{"compound": "[VO(SO₄)(H₂O)₄] dissolved in water", "system": "octahedral, doublet, ligand bound by 1 sulfuryl O; ligand, in any protonation state: sulfate", "method": "B3LYP-D4/C-PCM with 12 explicit outer waters", "mean bond length from V to the ligand's sulfuryl O [Å]": 2.003, "mean bond length from V to oxo [Å]": 1.587, "mean bond length from V to water [Å]": 2.104, "number of hydrogen bonds donated to the outer waters": 6, "number of hydrogen bonds accepted from the outer waters": 6}